{"compound": "orthorhombic FeV5", "space_group": "Cmmm", "method": "optPBE-vdW", "near-Fermi-level density of states (DOS, window half-width ≈ 0.2 eV) [states/eV per atom]": 1.006}
{"compound": "tetragonal SnNi6Ta", "space_group": "P4/mmm", "method": "BEEF-vdW", "near-Fermi-level density of states (DOS, window half-width ≈ 0.2 eV) [states/eV per atom]": 0.626}